Simulation summary

Mo3Ta [Fm-3m] (spin-orbit: if heavy) was studied in the bands' velocities (r2SCAN, with PBEsol's spin-orbit correction), where its r²SCAN intraband plasma frequency with spin-orbit coupling correction, if any equals 7.10 eV. CsAsTe [P-421c] was studied in r2SCAN+rVV10, where its atomic volume equals 44.3 Å3/atom. Within r2SCAN+U, TiCu2AcGd2LaO10 [P21] is found to have an atomic volume of 12.7 Å3/atom. Within hybrid DFT (HSE06), SrCdO2 [Pnma] is found to have a theoretical band gap of 2.02 eV. Within G0W0 with spin-orbit coupling, In2Mg2S5 [P-3m1] is found to have a theoretical band gap of 2.61 eV. Within DFT (r2SCAN), Re4V2Nb8O7 [P4/mmm] is found to have a total magnetic moment per atom of 0.00 μ_B/atom. A (210)-oriented surface of Al2GaZn [P4/mmm] was studied in r2SCAN+rVV10, where its electron work function equals 4.36 eV. Ga2ZnGeN4 [I-4] (temperature: 300) was studied in Boltzmann equation in PET-MAD, on a structure that the potential relaxed and DFT didn't, where its orientationally averaged κph at T = 300 K from the BTE with MLIP force constants equals 85.56 W/(m K), its lattice contribution to the thermal conductivity at 300 K, maximum over all directions (Boltzmann transport, machine-learnt potential) equals 86.48 W/(m K), its smallest eigenvalue of κ_lat (ML potential, phonon BTE, T = 300 K) equals 83.73 W/(m K), its κph anisotropy ratio (max/min, 300 K, MLFF + BTE) equals 1.03, its average isotopically pure lattice thermal conductivity at 300 K (BTE, machine-learning potential) equals 96.58 W/(m K) and its average phonon linewidth as a percentage of frequency at 300 K from a BTE calculation with a machine learning potential (MLP) equals 0.33 %. Within Boltzmann equation in r2SCAN+U, CuNa2O2 [Immm] (temperature: 300) (remark: without scattering by spins) is found to have a κl,avg (300 K, phonon BTE, r2SCAN+U) of 16.60 W/(m K), a lattice thermal conductivity along the least conductive direction at 300 K (r2SCAN+U) of 8.33 W/(m K) and a lattice thermal conductivity anisotropy κ_max/κ_min at 300 K (r2SCAN+U) of 3.6. Within Boltzmann equation in r2SCAN+U, with Mg's mass set to 58.7, MgNiO2 [R-3m] (temperature: 300, grain: 20, mass of: Mg, mass: 58.7) (remark: without scattering by spins) is found to have a b-axis κL at 300 K (r2SCAN+U, phonon BTE, one element's mass altered) of 25.19 W/(m K), a κph ∥ c (300 K, phonon BTE, r2SCAN+U, mass of one atomic species changed) of 26.48 W/(m K) and an orientation-averaged lattice thermal conductivity κ_lat with boundary scattering in 20 nm grains and a modified mass for one element (r²SCAN+U, BTE, T = 300 K) of 8.29 W/(m K). Within phonons at Γ and the response to a field (r2SCAN), MoLiO2 [P-1] is found to have a static relative permittivity supplied to AMSET of 18.4 and a polar phonon effective energy ħω_eff of 63 meV. Within r2SCAN+rVV10, the (100) surface of RbAu [Fm-3m] is found to have an ionization potential (IP) of 4.98 eV.